DFT results

Within SCAN, Y6InBiO2 (Fm-3m) (-0.5% uniaxial strain along [110]) is found to have a calculated band-gap energy of 0.0 eV.
Within HSE06@PBE, K<sub>2</sub>PdO<sub>2</sub> (#71) is found to have a calculated band-gap energy of 3.3 eV.
Within DFT-r2SCAN, NbTiAl (Imma) is found to have a calculated band-gap energy of 0.0 eV.
ScIn<sub>2</sub>N<sub>3</sub> (#164) (-1.5% (0001) biaxial strain) was studied in QSGW, where its calculated band-gap energy equals 2.5 eV.